DFT results

La2Ir3PtAl4 (space group P-4m2), (001) surface, ending in La over Ir
functional: r²SCAN
work function Φ: 2.30 eV

V₂La₃N₆ (space group I4/mmm, tetragonal), (001) slab, N-terminated, with La beneath
functional: r²SCAN
work function Φ: 1.84 eV

Co₄TmB (space group P6/mmm, hexagonal), (0001) slab, TmCo₂-terminated, with 3 Co beneath
functional: r²SCAN
work function Φ: 4.03 eV

Sr3Al2NbO9 (space group P-3m1), (0001) surface, ending in SrO3 over Nb
functional: r²SCAN
work function Φ: 5.59 eV

Co₄MgSc (space group F-43m, cubic), (100) slab, terminated by a half-occupied layer of Mg, with 2 Co beneath
functional: r²SCAN
work function Φ: 3.98 eV

Fe3Ge2 (space group R-3m), (01-12) surface, ending in Fe over Ge
functional: r²SCAN
work function Φ: 4.61 eV

IrSrP (space group P2₁3, cubic), (100) slab, Ir-terminated, with Sr beneath
functional: r²SCAN
work function Φ: 3.17 eV

AlZn₃Sr₃ (space group C2/m, monoclinic), (001) slab, Sr-terminated, with Al beneath
functional: r²SCAN
work function Φ: 2.42 eV